crystal  symmetry  theory  energy of formation [eV per atom]
Hf2Zr3Al  R32  PET-OMat-S (machine-learned potential)  -0.12
CaPbHf2O6  Pmm2  LAK  -3.30